Simulation summary

We ran HSE06 on BaSrLaTaO6 [Cm] and found that its average distance d_avg from Ba to the 5 nearest atoms is 2.738 Å and its average distance d_avg from Sr to the 5 nearest atoms is 2.594 Å.